Simulation summary

Calculations on the D022 NbPd3(111) surface with r2SCAN yield a work function of 4.5 eV. With r2SCAN, we obtain for the Cu24Al5(100) surface in I-43m a surface energy of 1.6 J/m². Calculations on Rb2MgCl4 in I4/mmm with HSE06 yield a calculated least direct gap of 6.58 eV. Calculations on Ba16ZrSn7S32 in P1 with r2SCAN yield an electronic permittivity by r2SCAN of 4.94. Calculations on the (10-11) surface of grattarolaite (Fe3O3(PO4)) in R3m with r2SCAN+U (remark: may be polar) yield a surface energy of 1.2 J/m². With r2SCAN, we obtain for MnGaSi in I4/mmm an energy of formation of -0.1 eV per atom. Calculations on Ag2InBS4 in I-4 with the study of doping limits (r2SCAN, against HSE06's band edges) yield a n-type doping limit below the conduction-band bottom of 0.85 eV, a p-type doping limit above the valence-band top of 0.08 eV and a higher doping limit of 0.85 eV. Calculations on the (012) surface of Y4HgSe2 in Cmcm with r2SCAN+rVV10 yield a surface energy of 1.1 J/m².